Computed values

r2SCAN predicts that palladium gallium oxide (Pd₃GaO₆) (space group Cmmm, no. 65) has a shortest Pd–O bond length of 1.95 Å and a shortest Ga–O bond length of 2.02 Å.
r2SCAN+U predicts that Cu₃CoCl₂F₆ (space group C2/m, no. 12) has a cell volume per atom of 13.9 Å³ per atom.
r2SCAN gives the Sc-Hf-Rh compound ScHfRh (space group P4/nmm, no. 129) a cell volume per atom of 18.9 Å³ per atom.
r2SCAN gives the Mg-Rh-Pd compound Mg₅Rh₄Pd (space group P4/mmm, no. 123) a width of the hyperbolic frequency range of 0.00 eV and a mean ε2 over 800–2500 nm (interband only, no Drude term) of 25.
HSE06 gives FeAt₂ (space group Ibam, no. 72) a calculated bandgap of 1.83 eV.
r2SCAN+U gives cerium gadolinium tantalum oxide (CeGd₂TaO₇) (space group Cmcm, no. 63) a shortest Ta–O bond length of 1.98 Å, a shortest Gd–O bond length of 2.22 Å and a shortest Ce–O bond length of 2.38 Å.
r2SCAN gives EuPtSn (space group Pnma) an average net Bader charge per Eu atom of 1.35 e, an average net Bader charge per Pt atom of -1.51 e and an average net Bader charge per Sn atom of 0.16 e.
r2SCAN predicts that AgTaF6 (space group P42/mcm) has a B0 of 41 GPa.
r2SCAN gives Sc₆C₂SeS₃ (space group C2/m, no. 12) a stiffness matrix element C11 of 207 GPa, a stiffness matrix element C12 of 48.9 GPa, a stiffness matrix element C13 of 66.0 GPa, a stiffness matrix element C22 of 233 GPa, a stiffness matrix element C23 of 70.0 GPa and a stiffness matrix element C33 of 202 GPa.
r2SCAN predicts that the Ni-Pd-Cu compound Ni₂Pd₆Cu (space group Fmmm, no. 69) has a Bader volume averaged over Ni sites of 10.7 Å³, a Bader volume averaged over Pd sites of 15.3 Å³ and a Bader volume averaged over Cu sites of 10.7 Å³.
r2SCAN + spin-orbit coupling predicts that lithium silver magnesium fluoride (Li₂Ag₂MgF₆) (space group C2/m, no. 12) has a valence-band spin splitting of 0.00 meV, a VB spin-splitting coefficient α of 0.00 eV Å, a conduction-electron spin splitting of 0.00 meV and a k-linear conduction-band spin-splitting coefficient of 0.00 eV Å.
r2SCAN predicts that BiIn2IrO8 (space group Cmmm) has a bandgap pressure coefficient αP of 0.7 meV/GPa, a calculated dE_g/d ln V of -0.12 eV, a calculated volume deformation potential of the minimum direct band gap of -0.18 eV, a fractional change in magnetic moment per fractional change in volume of 0.29 and a bulk modulus (K) of 165 GPa.
r2SCAN predicts that strontium nickel germanide (Sr₂Ni₉Ge) (space group Cmmm, no. 65) has a Vzz(Sr) of 5.66 ×10²¹ V/m², an electric field gradient asymmetry η at the strontium nucleus of 0.13, an absolute value of eQV_zz/h at the strontium nucleus of 41.7 MHz, a highest ν_NQR(Sr) of 6.94 MHz, a Vzz(Ge) of 6.14 ×10²¹ V/m² and an electric field gradient asymmetry η at the germanium nucleus of 0.17.
r2SCAN+rVV10 gives barium silver bismuth phosphide (BaAg₂BiP) (space group P4/nmm, no. 129) a shortest Ag–P bond length of 2.45 Å, a shortest Ag–Bi bond length of 3.00 Å and a shortest Ba–Ag bond length of 3.40 Å.
r2SCAN predicts that the Cr-Fe-Pd compound CrFePd₁₄ (space group P4/mmm, no. 123) has an average net Bader charge per Cr atom of 1.06 e, an average net Bader charge per Fe atom of 0.88 e and an average net Bader charge per Pd atom of -0.14 e.
r2SCAN predicts that thallium cerium fluoride (TlCeF₅) (space group Immm, no. 71) has a formation enthalpy of -3.35 eV per atom.